DFT results

When an In atom (neighbours O at 2.03, 2.12 and 2.16 Å; H at 1.71 Å; nearest metal Zn at 3.03 Å; 1.71 Å from the defect) at an O vacancy holding two H (charge +2; as one H on metal and a hydroxyl; the missing O was bonded to 2 In and 1 Zn; nearest metals In at 2.0 Å, Zn at 2.5 Å, Zn at 2.8 Å, Zn at 3.7 Å and Ga at 4.0 Å) in low-density a-InGaZnO₄ (ρ = 4.75 g/cm³) is calculated with LAK ΔSCF on r2SCAN geometries (remark: not checked against measurements; a learned potential made the glass; includes a lasting rearrangement of the glass; without the cell's charged background, about 0.2 eV higher per unit of positive charge), the EB(In 3d) − ⟨EB(In 3d, defect-free film)⟩ is 0.21 eV.